Simulation summary

compound	space group	theory	volume-normalised total infrared band strength in the range 1800–2500 cm⁻¹ [km/mol per Å³]
Hf(CN2)2 (hafnium carbodiimide)	Fddd	r2SCAN+rVV10	121.24